Task: estimate the LAK ΔSCF on r2SCAN geometries result for a Ga atom (neighbours O at 1.81, 1.82, 1.84 and 1.89 Å; nearest metal Zn at 3.03 Å) in amorphous gallium-zinc oxide (1:1 Ga:Zn) (defect-free, melt-quenched sample 8) (remark: not checked against measurements; a learned potential made the glass).
Answer: Ga 2p core-level binding energy shift relative to the Ga average in the defect-free film 0.36 eV

Task: estimate the HSE06 ΔSCF on r2SCAN geometries result for a Ga atom (with a share of the trapped electrons; neighbours O at 1.95, 1.97, 1.99 and 2.04 Å; nearest metal Ga at 2.44 Å; 2.59 Å from the defect) at interstitial H (charge -1; as a hydroxyl; nearest metals Ga at 2.4 Å, Ga at 2.6 Å, Ga at 3.0 Å, Ga at 3.4 Å and Ga at 3.4 Å) in a-Ga₂O₃ (remark: not checked against measurements; a learned potential made the glass; metals trap two of the electrons; includes a lasting rearrangement of the glass; without the cell's charged background, about 0.2 eV higher per unit of positive charge).
Answer: Ga 2p core-level binding energy shift relative to the Ga average in the defect-free film -0.31 eV

Task: estimate the LAK ΔSCF on r2SCAN geometries result for the nearest metal to an H on metal at an O vacancy holding one H (charge +1) in amorphous In-Ga oxide (In:Ga = 1:2) (remark: not checked against measurements; a learned potential made the glass; without the cell's charged background, about 0.2 eV higher per unit of positive charge; some sites aren't minima in HSE06; some sites include a lasting rearrangement of the glass).
Answer: ΔEB(Ga 2p) relative to the Ga average in the defect-free film (mean of 21 sites where the atom is Ga) 0.13 eV, Ga 2p BE shift vs. the defect-free film's Ga mean (lowest of 21 Ga sites) -0.44 eV, ΔBE(Ga 2p) relative to the Ga mean in the defect-free film (max of 21 Ga sites) 0.46 eV, ΔEB(Ga 2p) averaged over the 13 sites with a first coordination shell of 3 O and 1 H, measured from the mean Ga value in the film without defects 0.10 eV and ΔEB(Ga 2p) averaged over the 8 sites with a first coordination shell of 4 O and 1 H, measured from the mean Ga value in the film without defects 0.17 eV